[r2SCAN meta-GGA] monoclinic F4Zr: energy separation between the two highest valence bands = 0.00 eV
[r2SCAN meta-GGA] monoclinic La2O5Si: energy separation between the two highest valence bands = 0.08 eV
[r2SCAN meta-GGA] N2Nd4Se3 (space group C2/c, no. 15): energy separation between the two highest valence bands = 0.09 eV
[r2SCAN meta-GGA] Ca2CuLiN2 (space group P4_2/mnm, no. 136): energy separation between the two highest valence bands = 0.00 eV
[r2SCAN meta-GGA] BiTiTaO6 (space group P-31c): energy separation between the two highest valence bands = 1.20 eV
[r2SCAN+rVV10] C4H6ON2S2 (space group P-1, no. 2): energy separation between the two highest valence bands = 0.02 eV
[r2SCAN meta-GGA] Hg3AsS4Br (space group P63mc): energy separation between the two highest valence bands = 0.24 eV
[r2SCAN meta-GGA] Na3O5RbW (space group C2/m, no. 12): energy separation between the two highest valence bands = 0.01 eV
[r2SCAN meta-GGA] InN7P4 (space group Pmn2_1, no. 31): energy separation between the two highest valence bands = 0.12 eV
[r2SCAN meta-GGA] NdS6Tb3 (space group P2_1/m, no. 11): energy separation between the two highest valence bands = 0.34 eV
[r2SCAN meta-GGA] C3HgKN3O3 (space group Pnma, no. 62): energy separation between the two highest valence bands = 0.00 eV
[r2SCAN+rVV10] CsHgNaTe2 (space group I-4m2, no. 119): energy separation between the two highest valence bands = 0.14 eV
[r2SCAN meta-GGA] Mg2AlSbO6 (space group R3): energy separation between the two highest valence bands = 0.01 eV
[r2SCAN+rVV10] AgCeCl6Cs (space group P-31c, no. 163): energy separation between the two highest valence bands = 0.00 eV
[r2SCAN meta-GGA] Ho3ScO6 (space group R-3): energy separation between the two highest valence bands = 0.00 eV
[r2SCAN+rVV10] At3CsK2 (space group P-3m1, no. 164): energy separation between the two highest valence bands = 0.00 eV